First-principles data

According to DFT-r2SCAN, strontium magnesium tetrafluoride [P2_1] has a calculated direct gap Eg^dir of 7.72 eV.
According to DFT-r2SCAN, Y3RhAu2In3 [P-62m] has a bulk modulus K of 98 GPa.
According to r2SCAN+rVV10, NiAuTe4 [P2/m] has a cell volume per atom of 24.9 Å3/atom.
At the DFT-r2SCAN level, Ra2ScIrO6 [Fm-3m] shows an average Bader volume of Ra of 23.4 Å³, an average Bader volume of Sc of 8.5 Å³, an average Bader volume of Ir of 11.2 Å³ and an average Bader volume of O of 12.3 Å³.
At the DFT-r2SCAN level, MgPt6Zn [P4/mmm] shows a cell volume per atom of 15.0 Å3/atom.
At the DFT-r2SCAN level, Mn2Ni3Zn [P4/mmm] shows a net spin moment of 1.65 μ_B/atom.
At the DFT-r2SCAN level, Ca2MgN2 [P2_1/c] shows an elastic stiffness constant C11 of 103 GPa, an elastic stiffness constant C12 of 32.2 GPa, an elastic stiffness constant C13 of 42.6 GPa, an elastic stiffness constant C22 of 150 GPa, an elastic stiffness constant C23 of 60.5 GPa and an elastic stiffness constant C33 of 141 GPa.
At the r2SCAN + SOC level, C11H13BrO3 [C2] shows a SOC-induced valence-band spin splitting of 0.00 meV and a conduction-band spin splitting Δc of 0.00 meV.